At the r2SCAN meta-GGA level, Zr5Zn3 in P63/mcm shows a formation energy of -0.2 eV atom⁻¹.